First-principles data

[DFT-PBEsol] SrLi2Te2 in P-3m1: harmonic average of the effective mass of holes over crystal directions = 0.403 m_0, polycrystalline shear modulus in the Voigt-Reuss-Hill approximation = 19.25 GPa, polycrystalline Young's modulus (Hill) = 47.91 GPa, elastic modulus C11 = 55.66 GPa, elastic modulus C12 = 16.95 GPa